Simulation summary

1. Ru3Ti3AsP2 (P3, no. 143), spin-orbit: if heavy: linear response in r2SCAN λep 1.98